Calculated properties

(010) orthorhombic ordered W0.5Mo0.5GeSi surface in No. 38, 7.0 Å film; PET-OMat-S (machine-learned potential); surface formation energy 1.71 J m⁻²
(10-10) rhombohedral Hf2CO surface in No. 166, 3.7 Å film; r2SCAN (remark: doubtful: it includes the strain energy of another functional's geometry); surface formation energy 2.46 J m⁻²
(010) orthorhombic Fe3CoPdNi surface in No. 38, 7.3 Å film; EAM (force field); surface formation energy 1.72 J m⁻²
(10-10) wurtzite InAs surface in No. 186, 14.9 Å film; MACE-MPA-0 (machine-learned potential); surface formation energy 0.44 J m⁻²; vs expt.: InAs (F-43m): surface energy 0.43 J/m² (single crystal, (110) face, indentation)
sphalerite (ZnS), (110) surface, 7.6 Å film; r2SCAN+rVV10 (remark: doubtful: it includes the strain energy of another functional's geometry); surface formation energy 0.67 J m⁻²
(100) orthorhombic ordered Hf0.5Zr0.5O2 surface in No. 65, 3.4 Å film; MACE-MPA-0 (machine-learned potential); surface formation energy 1.60 J m⁻²
(11-20) trigonal MgZn2Te3 surface in No. 156, 8.9 Å film; PBE; surface formation energy 0.24 J m⁻²
(100) orthorhombic HfTiN surface in No. 65, 10.4 Å film; PET-MAD-S 1.6 (machine-learned potential); surface formation energy 2.23 J m⁻²
(100) tetragonal RhCuAl4 surface in No. 97, 12.0 Å film; revPBE (remark: doubtful: it includes the strain energy of another functional's geometry); surface formation energy 1.43 J m⁻²
(100) tetragonal HfO2 surface in No. 137, 9.0 Å film; LDA (remark: doubtful: it includes the strain energy of another functional's geometry); surface formation energy 1.95 J m⁻²
AlSb in F-43m, (110) surface, 6.5 Å film; SevenNet-0 (machine-learned potential); surface formation energy 0.42 J m⁻²
GaAlAsSb in P3m1, (11-20) surface, 4.2 Å film; PBE (remark: doubtful: it includes the strain energy of another functional's geometry); surface formation energy 0.41 J m⁻²
(11-20) TlInS2-III surface, 7.7 Å film; PET-OMAD-S (machine-learned potential); surface formation energy 0.34 J m⁻²
(100) orthorhombic ordered TaAs0.5P0.5 surface in No. 44, 6.7 Å film; r2SCAN (remark: doubtful: it includes the strain energy of another functional's geometry); surface formation energy 2.51 J m⁻²
(010) orthorhombic Mg2SnO4 surface in No. 55, 14.7 Å film; PBE (remark: doubtful: it includes the strain energy of another functional's geometry); surface formation energy 0.99 J m⁻²
CaH2 in Fm-3m, (110) surface, 5.7 Å film; LDA (remark: doubtful: it includes the strain energy of another functional's geometry); surface formation energy 0.74 J m⁻²
(001) monoclinic Ru2Rh surface in No. 15, 6.4 Å film; LDA; surface formation energy 3.00 J m⁻²
(001) rock salt SrO surface, 10.3 Å film; PBE+D4 (remark: doubtful: it includes the strain energy of another functional's geometry); surface formation energy 0.65 J m⁻²
Cd2ZnTe3 in I-4m2, (100) surface, 9.0 Å film; revPBE+D3(BJ) (remark: doubtful: it includes the strain energy of another functional's geometry); surface formation energy 0.49 J m⁻²
Sc2InAlN4 in C2/m, (010) surface, 6.4 Å film; PBE; surface formation energy 1.96 J m⁻²
CaCdF4 in C2/m, (100) surface, 18.7 Å film; PBEsol+D3 (remark: doubtful: it includes the strain energy of another functional's geometry); surface formation energy 0.69 J m⁻²
(101) ThCr2Si2-type SrCo2P2 surface in No. 139, 3.5 Å film; PBE (remark: doubtful: it includes the strain energy of another functional's geometry); surface formation energy 1.16 J m⁻²
(010) monoclinic ordered Mg0.5Zn0.5O surface in No. 12, 7.6 Å film; rigid-ion Morse (force field); surface formation energy 1.98 J m⁻²
(110) zinc blende AlN surface, 10.8 Å film; r2SCAN; surface formation energy 2.55 J m⁻²
(11-20) hexagonal ZrWC2 surface in No. 187, 7.7 Å film; PET-OMat-S (machine-learned potential); surface formation energy 3.01 J m⁻²
(001) orthorhombic W2MoSi6 surface in No. 21, 19.8 Å film; PET-OMat-S (machine-learned potential); surface formation energy 1.63 J m⁻²
(001) α-cristobalite SiO2 surface in No. 92, 10.3 Å film; r2SCAN (remark: doubtful: it includes the strain energy of another functional's geometry); surface formation energy 2.25 J m⁻²; vs expt.: SiO2 (amorphous): mean surface energy 0.27 J/m² (surface enthalpy)
(111) AuCu3-type ScIn3 surface, 5.1 Å film; PBE (remark: doubtful: it includes the strain energy of another functional's geometry); surface formation energy 0.65 J m⁻²
In2CTe in R3m, (11-20) surface, 7.9 Å film; PET-MAD-S 1.6 (machine-learned potential); surface formation energy 0.55 J m⁻²
(010) orthorhombic TiMo surface in No. 65, 11.5 Å film; LDA; surface formation energy 2.50 J m⁻²
(11-20) trigonal ordered Hg0.5Cd0.5S0.5Te0.5 surface in No. 156, 4.4 Å film; r2SCAN; surface formation energy 0.14 J m⁻²
(110) tetragonal LaLuN2 surface in No. 123, 7.5 Å film; MACE-MPA-0 (machine-learned potential); surface formation energy 0.54 J m⁻²